Task: estimate the HSE06 + spin-orbit coupling result for positive charge carriers (holes) in Ba2CuO2Cl (R-3m) (remark: The holes are so heavy that they may hop rather than move in bands, which the calculation assumes).
Answer: thermoelectric power (TEP) at 300 K with doping of 1e+18 per cubic centimetre 826 μV K⁻¹, thermoelectric power (TEP) at 300 K with doping of 1e+19 per cubic centimetre 628 μV K⁻¹, thermoelectric power (TEP) at 300 K with doping of 1e+20 per cubic centimetre 429 μV K⁻¹ and thermoelectric power (TEP) at 300 K with doping of 1e+21 per cubic centimetre 229 μV K⁻¹

Q: What does r2SCAN + spin-orbit coupling give for free carriers (electrons) in SrAl2GeO6 (C2/c)?
A: The thermoelectric power (TEP) at 300 K with doping of 1e+18 per cubic centimetre is -389 μV K⁻¹, the thermoelectric power (TEP) at 300 K with doping of 1e+19 per cubic centimetre is -200 μV K⁻¹ and the thermoelectric power (TEP) at 300 K with doping of 1e+20 per cubic centimetre is -62 μV K⁻¹.

Task: estimate the r2SCAN + spin-orbit coupling result for free carriers (electrons) in RbPaF6 (Cmme) (remark: The electrons are so heavy that they may hop rather than move in bands, which the calculation assumes).
Answer: thermoelectric power (TEP) at 300 K with doping of 1e+18 per cubic centimetre -782 μV K⁻¹, thermoelectric power (TEP) at 300 K with doping of 1e+19 per cubic centimetre -583 μV K⁻¹, thermoelectric power (TEP) at 300 K with doping of 1e+20 per cubic centimetre -384 μV K⁻¹ and thermoelectric power (TEP) at 300 K with doping of 1e+21 per cubic centimetre -180 μV K⁻¹

Task: estimate the r2SCAN + spin-orbit coupling result for free carriers (electrons) in zincblende ZnSe.
Answer: thermoelectric power (TEP) at 300 K with doping of 1e+18 per cubic centimetre -233 μV K⁻¹, thermoelectric power (TEP) at 300 K with doping of 1e+19 per cubic centimetre -81 μV K⁻¹ and thermoelectric power (TEP) at 300 K with doping of 1e+20 per cubic centimetre -22 μV K⁻¹

Q: What does HSE06 + spin-orbit coupling give for free carriers (electrons) in Sr2BiScO6 (P2_1/c)?
A: The thermoelectric power (TEP) at 300 K with doping of 1e+18 per cubic centimetre is -498 μV K⁻¹, the thermoelectric power (TEP) at 300 K with doping of 1e+19 per cubic centimetre is -307 μV K⁻¹, the thermoelectric power (TEP) at 300 K with doping of 1e+20 per cubic centimetre is -147 μV K⁻¹ and the thermoelectric power (TEP) at 300 K with doping of 1e+21 per cubic centimetre is -48 μV K⁻¹.

Q: What does HSE06 + spin-orbit coupling give for positive charge carriers (holes) in CaRhIn4 (Pmma)?
A: The thermoelectric power (TEP) at 300 K with doping of 1e+18 per cubic centimetre is 1 μV K⁻¹, the thermoelectric power (TEP) at 300 K with doping of 1e+19 per cubic centimetre is 1 μV K⁻¹, the thermoelectric power (TEP) at 300 K with doping of 1e+20 per cubic centimetre is 1 μV K⁻¹ and the thermoelectric power (TEP) at 300 K with doping of 1e+21 per cubic centimetre is -1 μV K⁻¹.

Task: estimate the HSE06 + spin-orbit coupling result for free carriers (electrons) in CdAl4Sb4S (R3m).
Answer: thermoelectric power (TEP) at 300 K with doping of 1e+18 per cubic centimetre -283 μV K⁻¹, thermoelectric power (TEP) at 300 K with doping of 1e+19 per cubic centimetre -114 μV K⁻¹ and thermoelectric power (TEP) at 300 K with doping of 1e+20 per cubic centimetre -32 μV K⁻¹

Task: estimate the r2SCAN + spin-orbit coupling result for positive charge carriers (holes) in Zn2(HPO3)2·5H2O (P-1) (remark: The holes are so heavy that they may hop rather than move in bands, which the calculation assumes).
Answer: thermoelectric power (TEP) at 300 K with doping of 1e+18 per cubic centimetre 724 μV K⁻¹, thermoelectric power (TEP) at 300 K with doping of 1e+19 per cubic centimetre 525 μV K⁻¹, thermoelectric power (TEP) at 300 K with doping of 1e+20 per cubic centimetre 328 μV K⁻¹ and thermoelectric power (TEP) at 300 K with doping of 1e+21 per cubic centimetre 137 μV K⁻¹

Task: estimate the r2SCAN + spin-orbit coupling result for free carriers (electrons) in Ca5Te4S (Immm).
Answer: thermoelectric power (TEP) at 300 K with doping of 1e+18 per cubic centimetre -493 μV K⁻¹, thermoelectric power (TEP) at 300 K with doping of 1e+19 per cubic centimetre -297 μV K⁻¹, thermoelectric power (TEP) at 300 K with doping of 1e+20 per cubic centimetre -119 μV K⁻¹ and thermoelectric power (TEP) at 300 K with doping of 1e+21 per cubic centimetre -33 μV K⁻¹

Task: estimate the HSE06 + spin-orbit coupling result for free carriers (electrons) in orthorhombic CaTa2O6.
Answer: thermoelectric power (TEP) at 300 K with doping of 1e+18 per cubic centimetre -586 μV K⁻¹, thermoelectric power (TEP) at 300 K with doping of 1e+19 per cubic centimetre -389 μV K⁻¹, thermoelectric power (TEP) at 300 K with doping of 1e+20 per cubic centimetre -201 μV K⁻¹ and thermoelectric power (TEP) at 300 K with doping of 1e+21 per cubic centimetre -72 μV K⁻¹

Task: estimate the HSE06 + spin-orbit coupling result for free carriers (electrons) in SnSiO3 (R-3).
Answer: thermoelectric power (TEP) at 300 K with doping of 1e+18 per cubic centimetre -630 μV K⁻¹, thermoelectric power (TEP) at 300 K with doping of 1e+19 per cubic centimetre -431 μV K⁻¹, thermoelectric power (TEP) at 300 K with doping of 1e+20 per cubic centimetre -234 μV K⁻¹ and thermoelectric power (TEP) at 300 K with doping of 1e+21 per cubic centimetre -58 μV K⁻¹

Q: What does r2SCAN + spin-orbit coupling give for positive charge carriers (holes) in YS2 (C2/m)?
A: The thermoelectric power (TEP) at 300 K with doping of 1e+18 per cubic centimetre is 620 μV K⁻¹, the thermoelectric power (TEP) at 300 K with doping of 1e+19 per cubic centimetre is 422 μV K⁻¹, the thermoelectric power (TEP) at 300 K with doping of 1e+20 per cubic centimetre is 230 μV K⁻¹ and the thermoelectric power (TEP) at 300 K with doping of 1e+21 per cubic centimetre is 84 μV K⁻¹.